Simulation summary

At the r2SCAN level, a thin film exposing the (100) face of Sr6MgAg (about 9 Å thick ({110} on the underlying tetragonal axes), with In for the outermost Mg) shows a work function of 2.71 eV.

At the HSE06 level, the (110) facet of tetragonal CoNi5 (space group P4/mmm) (3.5 Å film) (remark: doubtful: the run may have ended in a false, metastable or unconverged electronic or spin state) shows a work function of 4.67 eV.

At the HSE06 level, the (11-20) surface of BaSr2Mg2In2 (space group R-3m) (13.0 Å film) shows a work function of 3.15 eV.

At the N12 level, the (110) facet of tetragonal NbVCo2 (space group P4/mmm) (7.8 Å film) shows a work function of 3.97 eV.

At the r2SCAN level, a (100) film of ScZr2Co (about 9 Å thick (on the ordered crystal's own axes), with Fe for the outermost Co) (remark: doubtful) shows a work function of 3.36 eV.

At the r2SCAN level, a thin film exposing the (110) face of CrMnAl2 (about 10 Å thick, with In for the outermost Al) (remark: doubtful) shows a work function of 3.88 eV.

At the TM level, the (100) facet of tetragonal LaIrSbO (space group P4/nmm) (8.4 Å film) shows a work function of 3.51 eV.

According to r2SCAN, a thin film exposing the (001) face of Sc3GeS2 (about 11 Å thick ({110} on the underlying cubic axes), with Al for the outermost Sc) has a work function of 4.55 eV.

According to r2SCAN, the (110) facet of cubic VTc (space group Pm-3m) (10.6 Å film) has a work function of 4.68 eV.

At the OFR2 level, the (001) facet of tetragonal Ba2NiO4 (space group I4/mmm) (19.3 Å film) shows a work function of 2.88 eV.

According to rev-vdW-DF2, a thin film exposing the (100) face of CaRuSn (about 9 Å thick (on the ordered crystal's own axes), with Y for the outermost Ca) has a work function of 4.04 eV.

According to PBEsol, the (110) surface of MgNbZn2 (space group P4/mmm) (8.3 Å film) has a work function of 3.98 eV.

At the r2SCAN level, the (010) surface of Bi3TeSe3 (space group P21/m) (10.1 Å film) shows a work function of 4.15 eV.

According to r2SCAN, the (100) facet of tetragonal SrRhSn (space group P4/nmm) (6.7 Å film) has a work function of 2.88 eV.

At the r2SCAN level, the (10-10) surface of Sr2Ni4GeSi (space group P-3m1) (10.5 Å film) shows a work function of 3.26 eV.

At the r²SCAN+SOC level, the (101) facet of tetragonal Hf5SnSb2 (space group I4/mcm) (12.5 Å film) shows a work function of 3.92 eV.

At the PBEsol level, the (100) facet of tetragonal Au2Cu2SnSb (space group I4mm) (4.2 Å film) shows a work function of 4.12 eV.

At the r2SCAN level, the (100) facet of orthorhombic AuCu5 (space group Cmmm) (7.3 Å film) (remark: doubtful: the k-mesh, or the interpolation on it, may be too coarse) shows a work function of 4.65 eV.

At the PBEsol level, the (110) facet of cubic TiTaMoCo (space group F-43m) (4.3 Å film) shows a work function of 4.33 eV.

At the PBEsol level, the (010) facet of orthorhombic Rh6CuAl5 (space group Cmmm) (12.6 Å film) shows a work function of 4.91 eV.

At the optB86b-vdW level, a thin film exposing the (110) face of ordered CoGa0.5Al0.5 (about 8 Å thick, with Hf for the outermost Al) shows a work function of 4.46 eV.

At the HSE12s level, the (001) facet of monoclinic TaNb10 (space group C2/m) (14.1 Å film) shows a work function of 3.61 eV.

According to AM05, the (101) facet of tetragonal Sc4ZrRu5 (space group P4/mmm) (12.5 Å film) has a work function of 3.00 eV.

According to r2SCAN, the (100) facet of tetragonal CoPtNi2 (space group I-4m2) (9.0 Å film) has a work function of 4.91 eV.

At the rev-vdW-DF2 level, the (101) facet of tetragonal Hf4MoPd (space group P4/mmm) (9.4 Å film) shows a work function of 3.51 eV.

At the BEEF-vdW level, the (100) surface of PrRu2P2 (space group I4/mmm) (8.1 Å film) shows a work function of 4.19 eV.

At the optB88-vdW level, the (010) facet of orthorhombic Mg2Y3Au3Zn (space group Amm2) (13.0 Å film) shows a work function of 2.91 eV.

At the r2SCAN level, the (11-20) facet of hexagonal HfNiP (space group P6_3/mmc) (7.4 Å film) shows a work function of 4.05 eV.

At the PBEsol level, the (100) facet of monoclinic Zr4NiS8 (space group C2/m) (4.2 Å film) shows a work function of 4.83 eV.

According to r²SCAN+SOC, the (100) facet of tetragonal SrMg2PtGa (space group I4mm) (4.4 Å film) has a work function of 2.78 eV.

According to r2SCAN, a thin film exposing the (0001) face of Mg4IrCu2 (about 14 Å thick (on the ordered crystal's own axes), with In for the outermost Mg) (remark: doubtful) has a work function of 4.43 eV.

According to HSE06, the (001) facet of monoclinic Y3Ge2Si2 (space group C2/m) (6.7 Å film) has a work function of 2.71 eV.